First-principles data

Np(BF4)3 (space group P63/m)
functional: DFT (r2SCAN)
volume: 13 Å^3/atom

Ca-Pd-Cu compound Ca3PdCu8 (space group R3m)
functional: DFT (r2SCAN)
R at λ = 450 nm: 55 %
R at λ = 550 nm: 58 %
R at λ = 633 nm: 59 %
R at λ = 650 nm: 63 %